Calculations on the gas-phase dissociative electron attachment e⁻ + FeCp(SiH3)(CO) → Fe(SiH3)(CO) + Cp⁻ with PBE0-D3(BJ)//ωB97X-D3(BJ) (remark: not checked against measurements) yield a thermochemical reaction threshold ΔE(0 K) of 1.31 eV.
With r²SCAN+rVV10, we obtain for N adatom on free-standing monolayer InSe (remark: the same atoms are lower as another defect; not checked against measurements) a ΔHf(q = 0) vs N2 gas of 3.67 eV.
Calculations on a C atom (in C2H5; bonded to 2 H and C, and to Al and 2 Ni of the surface) of reacted GaEt3 (split into C4H10Ga (on Al and Ni) and C2H5 (on Al and Ni)) on clean NiAl(110) slab (θ = 1.08 nm⁻²) with r²SCAN ΔSCF on r²SCAN+rVV10 geometries (remark: not checked against measurements; other products may be lower) yield a core-level C 1s binding-energy shift (relative to C bonded to 2 H, C and Ga in gaseous GaEt3, after adding the adsorbate-free surface's work function) of -0.77 eV, an initial-state part of the C 1s shift (relative to C bonded to 2 H, C and Ga in gaseous GaEt3, after adding the adsorbate-free surface's work function) of 2.08 eV and a final-state (screening) part of the C 1s shift (relative to C bonded to 2 H, C and Ga in gaseous GaEt3, after adding the adsorbate-free surface's work function) of -2.85 eV.
With PBE0-D3(BJ), we obtain for the gas-phase reaction GaEt3 + H2O → GaEt2(OH) + C2H6 (remark: not checked against measurements; the barrier from the reactants' complex may be much higher) a single-step enthalpy of the transition state relative to separated reactants at 298 K of 34.2 kJ/mol and a S(TS) − ΣS(separated reactants) at 298 K and 1 bar, one step of -155 J/(mol K).
Calculations on the (O_i + H_i) complex in Si (charge 0, spin 1/2, about Cs symmetry, nucleus: Si with 4 Si at 2.35 to 2.36 Å, 5.68 Å from the atom with the most spin, mean of 2 alike) with DD-PBE0 on HSE06 geometries (remark: this charge is never the stable one; probably depends on the cell's size; the isotropic part lacks core polarization) yield a Fermi-contact hyperfine coupling a for silicon-29 of -33.9 MHz and an anisotropic HF interaction constant b for ²⁹Si (defined by A∥ = a + 2b) of -1.25 MHz.
Calculations on a metal with a share of the trapped electrons at an O vacancy (charge 0) in a-GaZnO (Ga:Zn = 5:1) with LAK on r²SCAN geometries (remark: such values missed their lab check; a learned potential made the glass) yield a mean absolute ⁷¹Ga quadrupolar coupling constant C_Q over 14 sites where that atom is Ga of 23.9 MHz, a minimum absolute ⁷¹Ga quadrupolar coupling constant C_Q among 14 sites where that atom is Ga of 12.1 MHz, a ⁷¹Ga QCC magnitude (C_Q), max. of 14 sites where the metal is Ga of 33.8 MHz, a standard deviation (1σ) of the magnitude of the ⁷¹Ga quadrupolar coupling constant C_Q over 14 sites where that atom is Ga of 6.7 MHz, a size of the quadrupole coupling C_Q of ⁷¹Ga (mean over the 11 sites where it's bonded to 3 O) of 24.2 MHz and a size of the quadrupole coupling C_Q of ⁷¹Ga (mean over the 3 sites where it's bonded to 4 O) of 22.6 MHz.
With HSE06-D3(BJ)//r²SCAN+rVV10, we obtain for the reaction [C6H6N]* + MoO2Cl2 → Cl* + [C6H6N]MoO2Cl at a full inhibitor layer of aniline (bound by aniline + OH* → C6H6N* + H2O; 4.3 per nm²) on amorphous InGaZnO4 film surface with an areal OH density of 6.9/nm² (1.16 nm² supercell) (remark: not checked against measurements; one patch of a glass that a learned potential made; the slab has a lower form) a ΔE_rxn (separated reactants → adsorbed products) of -1.06 eV and a reaction energy from the separated reactants to the separated products of -0.10 eV.
Calculations on wurtzite AlN with Mg on 12.5% of the cation sites and Hf on 12.5% of the cation sites, with the dopants filling whole columns along c (stress-free, Al36Mg6Hf6N48 cell, single domain) with PBEsol (remark: the same calculation in r2SCAN+rVV10 missed its lab check) yield a piezoelectric coefficient d33 of 12.3 pm/V, a piezoelectric coefficient d31 of -4.7 pm/V, a piezoelectric coefficient d15 of -2.9 pm/V and a d33,f piezo coefficient of a clamped thin film (c-axis direction) of 8.14 pm/V.